Computed values

With LAK, we obtain for BaPdAlSi2 in I-4m2 an average DOS within approximately ±0.4 eV of the Fermi level of 0.269 states/eV per atom. With r2SCAN+SOC, we obtain for Ca2Zn3Ga4Sn in C222 an average DOS within approximately ±0.4 eV of the Fermi level of 0.223 states/eV per atom. Calculations on Pt13Ag3 in P-6m2 with BLYP yield an average DOS within approximately ±0.4 eV of the Fermi level of 1.097 states/eV per atom. With PBEsol, we obtain for TiTaAl4 in I-4m2 an average DOS within approximately ±0.4 eV of the Fermi level of 0.496 states/eV per atom. With rVV10, we obtain for a neutral interstitial O atom in Ti3S5Te in P3m1 (36 atoms/cell) an average DOS within approximately ±0.4 eV of the Fermi level of 0.397 states/eV per atom. With vdW-DF2, we obtain for NbSnS2Se2 in P-1 an average DOS within approximately ±0.4 eV of the Fermi level of 0.393 states/eV per atom. Calculations on Br substituting for Po in Ra2CuPoO6 in Fm-3m (1 in 4) with BEEF-vdW yield an average DOS within approximately ±0.4 eV of the Fermi level of 0.420 states/eV per atom. With LDA, we obtain for Ga substituting for Si in Sr2AgGeSi2 in Fmmm (1 in 8) an average DOS within approximately ±0.4 eV of the Fermi level of 0.298 states/eV per atom. Calculations on a neutral Sb vacancy (next to 2 Al and 4 In) in ordered In0.75Al0.25Sb in P-1 (32 atoms/cell) with WC yield an average DOS within approximately ±0.4 eV of the Fermi level of 0.508 states/eV per atom. Calculations on a Br substitutional on Se (site 2 of 2) in Y5SbSe4 in C2/m (site fraction 1/20) with LDA yield an average DOS within approximately ±0.4 eV of the Fermi level of 0.494 states/eV per atom. Calculations on a neutral interstitial C atom in SrMoNiP2 in I-4m2 (25 atoms/cell) with optB88-vdW yield an average DOS within approximately ±0.4 eV of the Fermi level of 0.469 states/eV per atom. With PBEsol+D3(BJ), we obtain for a neutral Au vacancy in K2AuBr4 in P4/mmm (28-atom cell) an average DOS within approximately ±0.4 eV of the Fermi level of 0.241 states/eV per atom.